Simulation summary

oxygen interstitial (O_i) in the vicinity of the bixbyite In2O3(001)–amorphous Al2O3 interface, d = 0.4 Å from interface 2 into a-Al2O3, first shell: 2 Al / 1 In (charge +2), 4 Al (charge -2) by HSE06 (remark: one site in one model; a metastable level; the defect moves or rebonds away from this site; its depth differs with its charge; this method missed its lab check; includes rebonding) → mass-weighted displacement ΔQ between the charge states (0/-1) 18.1 amu^½ Å
monoclinic hafnium(IV) oxide (space group P21/c), aluminum–copper defect pair (Al_Hf–Cu_i), lowest-energy configuration for each charge state by DD-r2SCAN (remark: not checked against measurements) → lowest principal value of the elastic dipole (positive if it expands the crystal) (charge +2, Fermi level at the valence band top) -6.8 eV, middle principal value of the elastic dipole (positive if it expands the crystal) (charge +2, Fermi level at the valence band top) 1.7 eV, highest principal value of the elastic dipole (positive if it expands the crystal) (charge +2, Fermi level at the valence band top) 5.3 eV
neutral complex [MoO(C6H5O7)(H2O)2] in water, distorted octahedral, doublet, ligand bound by 1 alcohol O and 2 carboxyl O, protonated at carboxyl O; ligand, in any protonation state: citrate by B3LYP-D4/C-PCM with no outer waters → highest harmonic wavenumber 3786 cm-1
P solute in the Σ19 (331)/[1-10] symmetrical tilt grain boundary of fcc Cu, area per solute atom of 1.11 nm² by r2SCAN (remark: only its sign was checked against measurements) → Rice-Wang change in the work of separation per solute atom (negative if embrittling) (solute at its most stable site on either fracture surface) -0.89 eV, change in the work of separation per area (solute at its most stable site on either fracture surface) -0.13 J/m²
h-boron nitride (space group P63/mmc), aluminum–beryllium defect pair (Al_B–Be_B), at the measured lattice, charge 0, spin 1/2, about C1 symmetry, nucleus: N with 3 B at 1.43 to 1.47 Å, 2.46 Å from the atom with the most spin by r2SCAN on HSE06 geometries (remark: in a test radical the isotropic part was over 25% off the all-electron value) → isotropic ¹⁴N hyperfine coupling a 3.14 MHz, axial ¹⁴N hyperfine coupling b (A∥ = a + 2b) 1.59 MHz
H2 adspecies on the Al termination of NiAl(100) by rev-vdW-DF2 → zero-point energy change on adsorption 0.02 eV, net Bader charge on the adsorbate -0.02 e, work function change on adsorption (one adsorbate per 1.0 nm²) -0.01 eV, highest harmonic wavenumber of the adsorbate 4274 cm-1
β-Si3N4(0001) with 6.0 OH and 6.0 NH per nm², gain peak (mostly the antisymmetric deformation of CH3 bonded to N; the highest in wavenumber of 3 such) in the infrared difference spectrum (after less before, reacting groups only, field normal to the surface, 20 cm-1 line width) of the step O-H* + Hf(NMe2)4 → O-Hf(NMe2)3* + HNMe2, 1.5 nm² cell by r2SCAN+rVV10 (remark: such values missed their lab check in r2SCAN+rVV10; the product may have lower forms) → harmonic wavenumber 1511 cm-1
hafnium diboride (HfB2) (space group P6/mmm), niobium diffusing interstitially by optB86b-vdW on r2SCAN geometries (remark: not checked against measurements) → migration barrier (within the (001) plane) 1.65 eV, migration barrier (in all three dimensions) 1.81 eV, energy of the true interstitial above the lowest form, where it takes a host atom's site 0.46 eV, migration barrier as a true interstitial, never resting on a host atom's site 1.20 eV
amorphous Ga-Zn oxide (Ga:Zn = 1:5), Ga atom (bonded to 4 O; 2.58 Å from the defect) at interstitial H (charge +1; as a hydroxyl; nearest metals Zn at 2.3 Å, Zn at 2.4 Å, Zn at 2.4 Å, Ga at 2.6 Å and Zn at 3.1 Å) by r2SCAN (remark: such values missed their lab check; a learned potential made the glass; includes a lasting rearrangement of the glass) → quadrupole coupling C_Q of ⁷¹Ga 13.3 MHz, field-gradient asymmetry η 0.79
alpha-cristobalite SiO2 (101) surface, single silanol coverage 4.9 /nm², reaction O-H* + VOCl3 → O-VCl3(OH)* (addition across a double bond), slab model with a 1.63 nm² lateral cell by r2SCAN+rVV10 → length of the new H-O bond in the product 1.03 Å, length of the new V-O bond in the product 1.73 Å
elementary step CHCCCHCO* + * → CHCCCH* + CO* on Ir(100) by harmonic transition-state theory on optB88-vdW//rev-vdW-DF2 (remark: the same calculation in rev-vdW-DF2 missed its lab check on barriers) → log10 of the forward rate constant in s⁻¹ (200 °C) 9.4, log10 of the forward rate constant in s⁻¹ (300 °C) 10.1, log10 of the forward rate constant in s⁻¹ (400 °C) 10.6, log10 of the backward rate constant in s⁻¹ (300 °C, per site at unit coverages) -1.6
a-Hf0.5Zr0.5O2/a-SiO2 stack, Zr atom (bonded to 6 O at 1.96 to 2.52 Å; 1.8 Å from the defect's centre; 2.3 Å into the amorphous Hf0.5Zr0.5O2 from the interface) at an O vacancy (charge +2; 2.7 Å into the amorphous Hf0.5Zr0.5O2 from the interface) in a stack by PBEsol ΔSCF on HSE06 geometries (remark: atoms' shifts narrowly missed their lab check; one small model of the interface; includes a wider rearrangement of the stack; atoms move off their sites) → core-level Zr 3d binding-energy shift (relative to the mean line inside the amorphous Hf0.5Zr0.5O2 without the defect) 0.44 eV, initial-state part of the Zr 3d shift (relative to the mean line inside the amorphous Hf0.5Zr0.5O2 without the defect) 0.36 eV, final-state (screening) part of the Zr 3d shift (relative to the mean line inside the amorphous Hf0.5Zr0.5O2 without the defect) 0.08 eV
NH2* on cod-precovered Ru(0001) (1.3 cod/nm²), 1.59 nm² cell, cod: 1,5-cyclooctadiene by r2SCAN+rVV10//rev-vdW-DF2 (remark: the same calculation in rev-vdW-DF2 missed its lab check on clean surfaces) → formation energy (against NH3(g) and H2(g)) -0.65 eV
gallium mononitride (GaN), cadmium–lithium defect pair (Cd_Ga–Li_i), charge +1, spin 1/2, about Cs symmetry, nucleus: N with 3 Ga at 1.94 to 1.95 Å and 1 Cd at 2.19 Å, with the most spin by r2SCAN on HSE06 geometries → quadrupole coupling eQVzz/h of ¹⁴N 1.42 MHz, net spin on the atom (in its Voronoi cell) 0.276 electrons
interstitial oxygen in amorphous indium gallium zinc oxide (In:Ga:Zn = 3:1:1), site whose q = 0 relaxed structure is a peroxide, cation distances 2.23 Å (In) and 2.26 Å (In) for one O, 2.08 Å (In) and 2.14 Å (Ga) for the other by HSE06 (remark: a learned potential made the glass; not checked against measurements, and a related check on crystals missed; a single hole may be bound too weakly; one site in one model; includes a lasting rearrangement of the glass) → effective correlation energy U -1.18 eV
diamond cubic Si (space group Fd-3m), C on Si's site next to Te on Si's site, charge +1, spin 1/2, about C3v symmetry, nucleus: Si with 1 C at 1.92 Å and 3 Si at 2.36 to 2.41 Å, 1.92 Å from the atom with the most spin, mean of 3 alike by HSE06 (remark: sensitive to the k-mesh) → net spin on the atom (in its Voronoi cell) 0.002 electrons, net s spin on the atom (in its PAW sphere) -0.003 electrons, net p spin on the atom (in its PAW sphere) -0.012 electrons, net d spin on the atom (in its PAW sphere) 0.009 electrons
reaction CO* → C* + O* on Al-terminated RuAl(100) precovered with 11.2 CO per nm², slab area 1.07 × 10⁻¹⁴ cm² per cell by optB88-vdW//rev-vdW-DF2 (remark: not checked against measurements; an adsorbed state may be short-lived; the layer rearranges into a higher form than its reference, and a lower one may exist) → reaction energy (each species adsorbed separately) 0.69 eV
amorphous In-Ga-Zn oxide (In:Ga:Zn = 2:1:3), Zn atom (bonded to 4 O and 1 H; to 4 O without the defect; 2.18 Å from the defect) at an O vacancy with one H 2.6 Å away (charge -1; as H on metal; the missing O was bonded to 3 In and 1 Zn; the metals nearest to the vacant site are In at 1.8 Å, Zn at 2.3 Å, In at 2.3 Å, In at 2.6 Å and Zn at 2.8 Å) by r2SCAN (remark: such values missed their lab check; a learned potential made the glass; it may ionize in a larger cell; metals trap two of the electrons, and in HSE06 such forms are almost never as stable as charge +1) → quadrupole coupling C_Q of ⁶⁷Zn -14.5 MHz, field-gradient asymmetry η 0.35
Ta2AlC (space group P63/mmc), vacancy-assisted potassium migration, Al-site substitutional–vacancy pair, vacancy also on the Al site by RPBE on r2SCAN geometries (remark: the same calculation in r2SCAN missed its lab check) → activation energy of diffusion at a fixed vacancy concentration 0.49 eV
the reaction ZrCpCl* → Zr(Cp)* + Cl* on Si-terminated ZrSi2(021) (axes c < a < b) by rev-vdW-DF2 → Zr-Cl distance in the transition state (breaking bond) 3.35 Å, magnitude of the transition state's imaginary frequency (rigid slab) 66 cm-1, net Bader charge on the adsorbate in the transition state 0.32 e, zero-point correction to the forward barrier -0.02 eV
amorphous Ga2O3, O atom (bonded to 3 Ga; 3.04 Å from the defect) at an O vacancy (charge 0; the missing O was bonded to 3 Ga; nearest metals Ga at 1.4 Å, Ga at 1.7 Å, Ga at 2.3 Å, Ga at 3.0 Å and Ga at 3.6 Å) by LAK on r2SCAN geometries (remark: such values missed their lab check; a learned potential made the glass) → quadrupole coupling C_Q of ¹⁷O 5.77 MHz
nitrogen vacancy near the interface of (0001)-oriented GaN with Al2SiO5, depth 6.1 Å in GaN, interface 2 = N-polar (000-1) GaN meeting Al2SiO5, 4 Ga nearest neighbours by HISS (remark: one site in one model; not converged with the cell's size; an unsure charge correction; the same calculation in HSE06 missed its lab check) → effective correlation energy U (charge +2) -0.25 eV
magnesium monoxide (MgO), lithium–nitrogen defect pair (Li_Mg–N_O), charge +1, spin 1/2, about C1 symmetry, nucleus: O with 6 Mg at 2.09 to 2.16 Å, 2.77 Å from the atom with the most spin by r2SCAN on HSE06 geometries (remark: this charge is never the stable one) → net spin on the atom (in its Voronoi cell) 0.021 electrons
oxygen vacancy (V_O) in amorphous indium zinc oxide with In:Zn = 2:1, EF at the CBM, referenced to ½O2 by HSE06 (remark: a learned potential made the glass; not checked against measurements) → standard deviation over sites of the formation energy (charge +2) 0.43 eV
gas-phase protolysis TaH3Cp2 + CH3SH → TaH3(CH3S)Cp + CpH by ωB97M-V//ωB97X-D3(BJ) → Eckart tunneling factor at the highest transition state (100 °C) 1.7, Eckart tunneling factor at the highest transition state (200 °C) 1.4, Eckart tunneling factor at the highest transition state (300 °C) 1.2, Eckart tunneling factor at the highest transition state (400 °C) 1.2
4H-SiC (space group P63mc), F on C's site next to Mg on Si's site, 4H polytype, charge 0, spin 1/2, on the hexagonal site of C and the quasi-cubic site of Si, about C1 symmetry, nucleus: Si with 4 C at 1.87 to 1.90 Å, 3.11 Å from the atom with the most spin by r2SCAN on HSE06 geometries (remark: this charge is never the stable one) → net spin on the atom (in its Voronoi cell) 0.008 electrons
the gas-phase dissociative electron attachment e⁻ + SiF3(hmds) → SiF3 + hmds⁻, hmds: bis(trimethylsilyl)amido by ωB97M-V//ωB97X-D3(BJ) (remark: not checked against measurements) → thermochemical threshold energy at 0 K 2.85 eV
gaseous Cr(CO)5(OH2), name: aquapentacarbonylchromium by ωB97M-V without VV10//ωB97X-D3(BJ) → dipole moment 5.09 D
hydrogen interstitial (H_i) in the vicinity of the monolayer MoS2/a-Al2O3 interface, d = 0.4 Å from interface 1 into a-Al2O3, bonding: 1 O (q = +1), 1 S (q = -1) by HSE06+D3(BJ) (remark: one site in one model) → net spin moment (charge state +1) 0.00 μB, length of the H atom's shortest bond, to O (charge state +1) 0.964 Å, intrinsic atomic orbital (IAO) charge of the H atom (charge state +1) 0.39 e
ordered In0.125Al0.875N (space group Cm), gold at an interstitial site, atomically ordered alloy by r2SCAN (remark: a lower state may be missing) → unpaired electrons (charge +1) 0.0, unpaired electrons (charge 0) 1
gaseous SiMe3(CF3), name: trimethyl(trifluoromethyl)silane by binary-encounter-Bethe (BEB) theory on G0W0 levels//ωB97X-D3(BJ) (remark: not checked against measurements) → electron-impact ionization rate coefficient (Maxwellian electrons, kT = 2 eV) 1.6e-16 m³/s, electron-impact ionization rate coefficient (Maxwellian electrons, kT = 3 eV) 1.8e-15 m³/s, electron-impact ionization rate coefficient (Maxwellian electrons, kT = 5 eV) 1.5e-14 m³/s, electron-impact ionization rate coefficient (Maxwellian electrons, kT = 10 eV) 9.6e-14 m³/s
net deposition reaction 5 Mo(CO)6(gas) + 3 SiH4(gas) = Mo5Si3(solid) + 30 CO(gas) + 6 H2(gas) by ωB97M-V with measured sublimation enthalpies and rev-vdW-DF2's formation energy of the solid (remark: this method missed its lab check) → reaction enthalpy at 298 K 7.26 eV